Calculated properties

compound  case  theory  remark  result
cyclo[C(CH₂CH₃)CH(O)CHCHCHCH]_ads → cyclo[C(CH₂CH₂)CH(O)CHCHCHCH]_ads + H_ads at the ruthenium (101̄1) surface  -  r²SCAN+rVV10//rev-vdW-DF2  the same calculation in rev-vdW-DF2 missed its lab check  activation barrier from the adsorbed reactant 0.60 eV
scission of AlClF* into AlCl* and F* on γ-TiAl(110) terminated by Al  -  rev-vdW-DF2  this method missed its lab check  activation barrier from the adsorbed reactant 0.56 eV
reaction MoH2Cp2* → MoH2(Cp)* + (Cp)* on Mo(110) precovered with 6.8 O per nm²  surface cell area 1.75 nm²  optB88-vdW//rev-vdW-DF2  the same calculation in rev-vdW-DF2 missed its lab check on clean surfaces' barriers  activation barrier from the adsorbed reactant 0.11 eV; energy of the transition state relative to the gas-phase reactant -2.78 eV
the reaction IrF6* → IrF5* + F* on Ir(111) precovered with 5.8 F per nm²  1.03 nm² cell  optB88-vdW//rev-vdW-DF2  the same calculation in rev-vdW-DF2 missed its lab check on clean surfaces' barriers  activation barrier from the adsorbed reactant 0.31 eV; energy of the transition state relative to the gas-phase reactant -2.08 eV; energy of the transition state less that on the clean surface, both relative to the gas 0.26 eV
reaction Ta((CH3)3CNH)N* → TaN* + (CH3)3CNH* on N-terminated ε-TaN(10-11)  -  r²SCAN+rVV10//rev-vdW-DF2  the same calculation in rev-vdW-DF2 missed its lab check; an earlier saddle may be higher  activation barrier from the adsorbed reactant 0.77 eV
CH₃CHCH₂* → CH₃CHCH* + H* on the Si-terminated tetragonal MoSi₂(112) surface  -  optB88-vdW//rev-vdW-DF2  the same calculation in rev-vdW-DF2 missed its lab check; the surface itself rearranges  activation barrier from the adsorbed reactant 1.25 eV; energy of the transition state relative to the gas-phase reactant -0.01 eV
cyclo[CH(SiCl₂)CHCHCHCH]* → Cp(ads) + SiCl₂* on the Co/Si-terminated (110) surface of CoSi₂  -  optB88-vdW//rev-vdW-DF2  the same calculation in rev-vdW-DF2 missed its lab check; the saddle has no imaginary mode on a rigid slab  activation barrier from the adsorbed reactant 0.80 eV
the reaction CNH* → CN* + H* on Al-terminated Al3Ta(110)  -  r²SCAN+rVV10//rev-vdW-DF2  the same calculation in rev-vdW-DF2 missed its lab check  activation barrier from the adsorbed reactant 1.08 eV